formula; case; method; remark; result
LaAlO3 glass; reaction La-O + H2 → La-H + H-O of one molecule with one La-O bond, site: 2.68 Å La–O bond (typical), attacked La CN 6 (O), leaving O with 1 Al and 3 La neighbours at 92°, 100° and 141° to the bond, transition state; r2SCAN+rVV10; "a learned potential made the glass; other bonds change too; the attacked bond doesn't fully break"; "net Bader charge of the lanthanum atom under attack 2.14 e; AIM charge on the departing oxygen atom -1.43 e; net atomic charge of the molecule's attacking H from Bader analysis -0.59 e; transferred-H Bader charge 0.53 e"
amorphous La2Si2O7; reaction La-O + CH3OH → La-OCH3 + H-O of one molecule with one La-O bond, at one 2.74 Å bond picked as typical, with the attacked La bonded to 7 O, and the leaving O to 4 La at angles of 94°, 105° and 133° to the bond, before the molecule comes; r2SCAN+rVV10; a learned potential made the glass; "net Bader charge of the lanthanum atom under attack 2.26 e; AIM charge on the departing oxygen atom -1.36 e"